First-principles data

| formula | system | method | remark | mean energy of the minority-spin Ce f level in the conduction band (above the valence band edge) [eV] | bottom of the minority-spin Ce f level in the conduction band (above the valence band edge) [eV] | top of the minority-spin Ce f level in the conduction band (above the valence band edge) [eV] | filling of the minority-spin Ce f level in the conduction band [%] | share on Ce of the minority-spin Ce f level in the conduction band [%] |
|---|---|---|---|---|---|---|---|---|
| Ce-doped In$_2$O$_3$ (Ia-3, 6.25% of In sites substituted, 1.9×10²¹ cm⁻³) | periodic supercell, dopant charge state q = 0, site next to 6 O, undoped r2SCAN cell parameters, site point group 2, SOC not included | r²SCAN | not checked against measurements; another form is close in energy, and other methods may prefer it; dopant states pin the Fermi level, so the carrier count is an estimate | 4.59 | 4.22 | 5.08 | 0.0 | 89 |